Ca₂ScGaTe₅ (Cmc2₁) by r²SCAN+rVV10 => Ga quadrupolar coupling magnitude 16.2 MHz, highest pure quadrupole resonance frequency of gallium 8.87 MHz